orthorhombic sodium plumbite (Na2PbO2) in No. 60
functional: r2SCAN + SOC
valence spin splitting: 0.00 meV
valence spin splitting coefficient α: 0.00 eV Å
conduction spin splitting: 0.00 meV
conduction spin splitting coefficient α: 0.00 eV Å

K2ScNp3O12 in C2/m
functional: r2SCAN+U
energy above hull: 92 meV/atom
density: 5.29 g/cm³

TcO2F3 in P-1
functional: r2SCAN+rVV10
gap slope with pressure: -36.9 meV/GPa
computed gap slope with log volume: 0.61 eV
computed least direct gap slope with log volume: 0.62 eV
hydrostatic bulk modulus: 16.5 GPa

monoclinic MgCo3P8O24 in No. 5
functional: r2SCAN+U
bulk modulus: 70 GPa

orthorhombic Ba5As2O2 in No. 69
functional: r2SCAN+rVV10
hole mass (along c): 0.60 m_e
hole mass (along a): 1.1 m_e
hole mass (along b): 1.2 m_e

La4FeZn3 in P4/mmm
functional: r²SCAN
electrons per atom (filled shells, La 5d): 2.6
band centre from the Fermi level (filled shells, La 5d): -1.59 eV
electrons per atom (filled shells, La 4f): 0.2
band centre from the Fermi level (filled shells, La 4f): -0.97 eV
electrons per atom (filled shells, Fe 3d): 6.6
band centre from the Fermi level (filled shells, Fe 3d): -2.68 eV

Ta6Nb5Pt in Immm
functional: r²SCAN
nearest neighbours (Ta–Nb): 2.80 Å
nearest neighbours (Ta–Pt): 2.84 Å

monoclinic NbNi4Ga in No. 12
functional: r²SCAN
volume: 12.2 Å³/atom

orthorhombic ordered W0.25Mo0.75 in No. 63
functional: r²SCAN
interband ε2 (3 eV): 24
interband ε2 (5 eV): 26

Hf3ZrSi4 in Pm
functional: r²SCAN
electrons per atom (filled shells, Hf 5d): 3.3
band centre from the Fermi level (filled shells, Hf 5d): -2.71 eV
electrons per atom (filled shells, Zr 4d): 3.3
band centre from the Fermi level (filled shells, Zr 4d): -2.53 eV
electrons per atom (filled shells, Si 3p): 2.9
band centre from the Fermi level (filled shells, Si 3p): -4.06 eV

trigonal MnTaTe4 in No. 164
functional: r2SCAN+rVV10
absorption of a small sphere in water (400 to 700 nm): 19 μm²/μm³
absorption of a small sphere in water (700 to 1350 nm): 8.0 μm²/μm³

Nb2Co3B2 in C2/m
functional: r²SCAN
quadrupole coupling size (B): 0.279 MHz
highest NQR line (B): 0.141 MHz